1. SiGe in P3m1, (11-20) surface, 7.9 Å film, hydrogen-capped: PBE+rVV10L (remark: doubtful: it includes the strain energy of another functional's geometry) E_surf with the bulk solid and H2 molecules as reference states 0.345 J/m²
2. diamond cubic Si in Fd-3m, (111) surface, 9.5 Å film, hydrogen-capped: DFT (PBE) E_surf with the bulk solid and H2 molecules as reference states 0.115 J/m²
3. hexagonal-diamond Ge in P63/mmc, (0001) surface, 13.4 Å film, hydrogen-capped: rSCAN (remark: doubtful: it includes the strain energy of another functional's geometry) E_surf with the bulk solid and H2 molecules as reference states 0.263 J/m²
4. 4H-SiC(10-10) surface, H-terminated 10.7 Å slab: DFT (LDA) (remark: doubtful: it includes the strain energy of another functional's geometry) E_surf with the bulk solid and H2 molecules as reference states -0.149 J/m²